Calculated properties

Compound & Space group & Case & Functional & Remark & Result \\
\hline
Pb4CGe3 & P-4m2 & +3% biaxial strain in the (001) plane & HSE & without LO-TO splitting & highest phonon wavenumber at q = 0 (without LO–TO splitting) 379 cm^-1 \\
SrAg$_2$GeSi & No. 42 & - & HSE12s & - & average DOS within approximately ±0.4 eV of the Fermi level 0.270 states/eV per atom \\